DFT results

We ran revPBE+D3(BJ) on a (001) slab of germanium (H-terminated 8.5 Å slab) and found that its calculated smallest direct gap is 1.356 eV. When the (11-20) surface of PtSb2 [P-3m1] (3.9 Å film) is calculated with PBE, the work function is 4.50 eV. When Nᵢ[0] in hexagonal ordered Ge₁.₅Si₁.₅N₄ [P-6, #174] (supercell size: 28 atoms, reference: pure elements) is calculated with r2SCAN (remark: doubtful: it includes the strain energy of another functional's geometry), the formation energy is 5.20 eV. We ran PET-MAD-S 1.6 (machine-learned potential) on a (100) slab of monoclinic C₂N₃Zr₅ [C2/m, #12] (14.6 Å thick film) and found that its surface energy is 2.04 J/m2. When Ca_La in rhombohedral La₂NP [R-3m, #166] (substituted fraction x = 1/14) is calculated with PBE, the substitution energy is 1.32 eV. When V_Al[0] (site 3 of 5) in rhombohedral Al₅CuNi [R3m, #160] (supercell size: 28 atoms, reference: pure elements) is calculated with PBE (remark: doubtful: it includes the strain energy of another functional's geometry), the formation energy is 0.72 eV. When trigonal Cu₂InO₄Sc [P-3m1, #164] is calculated with SevenNet-l3i5+D3(BJ) (machine-learned potential), the formation energy is -1.76 eV/atom. We ran revTPSS on Cs4Te5Se [Cm] (remark: doubtful: it includes the strain energy of another functional's geometry) and found that its formation energy is -0.81 eV/atom. When a (010) slab of monoclinic ordered In₀.₂Al₀.₈P₀.₆As₀.₄ [Cm, #8] (8.0 Å thick film) is calculated with PBE+D3(BJ) (remark: doubtful: it includes the strain energy of another functional's geometry), the surface energy is 0.94 J/m2. When V_S[0] in 1T-niobium(IV) sulfide ((0001)-oriented, in-plane biaxial strain of +1%, supercell size 27 atoms) is calculated with PBE+D3(BJ), the density of states within about 0.4 eV of the Fermi level is 0.434 states/eV per atom. We ran PBEsol on a (10-10) slab of hexagonal close-packed technetium (7.1 Å thick film) and found that its density of states within about 0.2 eV of the Fermi level is 1.081 states/eV per atom. We ran PBEsol on a neutral Sc vacancy (site 2 of 3) in Sc3In3AlN7 [Cm] (28-atom cell) (remark: doubtful) and found that its net spin moment of the cell is 0.974 μB.